[r2SCAN] Si, O at an interstitial site neighboring a monovacancy (O_{i}–V_{Si}), net spin 0 μB at charge 0 and 1 μB at charge -1 (remark: such barriers missed their lab check, and real ones can be far lower): Marcus barrier height for electron trapping at the defect with charge 0 = 0.00 eV, Marcus barrier for hole capture in charge state -1 = 0.60 eV
[r2SCAN] baddeleyite-type HfO2, Se-for-O substitution (Se_{O}), on the O site with 4 Hf neighbours at a mean 2.20 Å, net spin 1 μB at charge +5 and 0 μB at charge +4 (remark: it has rearranged away from the named sites; one charge is never the lowest (negative U); an unsure charge correction; one charge would lose its carrier to a band; the host also self-traps holes; from an extrapolated curve; such barriers missed their lab check, and real ones can be far lower): Marcus barrier for hole capture in charge state +4 = 0.51 eV